Computed values

Formula	Space group	Case	Method	Remark	DOS near EF (about ±0.4 eV) [states/eV per atom]
Ag₅Sr₂Zn₅	P6mm	Pd_Ag (6-fold site), dopant: Pd, 20%	r²SCAN	doubtful	0.450